According to GGA-PBEsol, NaO3 (Imm2) has a formation energy of -0.60 eV per atom. According to HSE, scheelite-type O₄VY (remark: doubtful: it includes the strain energy of another functional's geometry) has a formation energy of -3.16 eV per atom.